Simulation summary

Within DFT (r2SCAN), cleavage along the (10-11) plane of Ti in P63/mmc, #194 (remark: this method missed its lab check; in r2SCAN the structure is unstable, or nearly so, even before it's strained; r2SCAN probably overstates the clean faces' magnetism; leaves out plastic flow and lattice trapping) is found to have a minimum Griffith mode-I fracture toughness over crack-front directions of 0.77 MPa m^0.5 and a Griffith fracture toughness K_Ic (max. over crack front orientations) of 0.78 MPa m^0.5.
Cleavage on the (001) plane of TaP in I41md (NbAs-type structure) was studied in DFT (r2SCAN) (remark: this method missed its lab check; r2SCAN probably overstates the clean faces' magnetism; the clean faces are a reconstruction, which may need heat to form; leaves out plastic flow and lattice trapping), where its minimum Griffith mode-I fracture toughness over crack-front directions equals 1.02 MPa m^0.5 and its Griffith fracture toughness K_Ic (max. over crack front orientations) equals 1.03 MPa m^0.5.
Within DFT (r2SCAN), cleavage along the (0001) plane of Mo1 Si2 in P6222, #180 (C40-structured) (remark: this method missed its lab check; treated as a metal, though r2SCAN gives it a small gap; leaves out plastic flow and lattice trapping) is found to have a critical mode-I stress intensity factor from the Griffith criterion of 1.31 MPa m^0.5.
Within DFT (r2SCAN), cleavage along the (100) plane of Be1 Se1 in F-43m, #216 (remark: this method missed its lab check; may depend on the slab's thickness; leaves out plastic flow and lattice trapping) is found to have a minimum Griffith mode-I fracture toughness over crack-front directions of 0.50 MPa m^0.5 and a Griffith fracture toughness K_Ic (max. over crack front orientations) of 0.51 MPa m^0.5.
Within r2SCAN+rVV10, cleavage along the (0001) plane of Hf1 Se2 in P-3m1, #164 (1T structure) (remark: this method missed its lab check; leaves out plastic flow and lattice trapping) is found to have a critical mode-I stress intensity factor from the Griffith criterion of 0.104 MPa m^0.5.
Cleavage on the (0001) plane of TiB2 in P6/mmm (AlB2-type structure) was studied in DFT (r2SCAN) (remark: this method missed its lab check; r2SCAN probably overstates the clean faces' magnetism; leaves out plastic flow and lattice trapping), where its critical mode-I stress intensity factor from the Griffith criterion equals 2.10 MPa m^0.5.